At the GGA-PBEsol level, a (211) slab of Zn₄Ti₃Sc (space group #229) shows a surface energy of 1.97 J/m2.
According to r2SCAN+rVV10, a (0001) slab of In₂MgTe₄ (space group #166) has a surface energy of 0.12 J/m2.
At the r2SCAN+rVV10 level, the (01-12) surface of (SOF3)(BF4) (space group R3m) shows a surface energy of 0.19 J/m2.
According to r²SCAN, a (112̄0) slab of TiO₂ (space group #162) has a surface energy of 0.92 J/m2. When TiO2 (rutile, P42/mnm) is measured, the mean surface energy is 2.2 J/m² (anhydrous surface).
At the r2SCAN+D4 level, a (011) slab of HgS (space group #62) shows a surface energy of 0.31 J/m2.
According to r²SCAN, a (221) slab of L12 Rh₃V has a surface energy of 2.70 J/m2.
At the r2SCAN+rVV10 level, a (301) slab of NbNOF₆ (space group #199) shows a surface energy of 0.23 J/m2.
At the r²SCAN level, a (100) slab of vaterite CaCO₃ (Cc model) shows a surface energy of 0.79 J/m2. As measured, CaCO3 (R-3c) has a surface energy of 0.23 J/m² (experimental).